Calculated properties

| Compound | Symmetry | Case | Functional | Remark | Total magnetic moment per atom [Bohr magnetons per atom] |
|---|---|---|---|---|---|
| BaCdMnZn2As2O2 | I4mm | on the lattice of BaSrMnZn2As2O2 | GGA-PBEsol | - | 0.51 |
| SrPdFeAs2 | F222 | +1.6% uniaxial strain along [001] | r2SCAN meta-GGA | - | 0.00 |
| V2FeNi5 | Cmmm | on the lattice of V2FePt5 | GGA-PBEsol | doubtful | 0.19 |
| CaCoCu4O6 | Pmm2 | - | vdW-DF-cx | - | 0.21 |
| scandium iron carbide ScFeC2 | Amm2 | - | vdW-DF-C09 | - | 0.20 |
| iron platinum antimonide Fe3PtSb12 | R-3 | - | GGA-PBE | - | 0.12 |
| intermetallic RhCo5 | C2/m | - | r2SCAN meta-GGA | - | 1.69 |
| ZrIrCo4 | F-43m | +1.5% uniaxial strain along [001], other dimensions held | HSE06 hybrid DFT | - | 1.42 |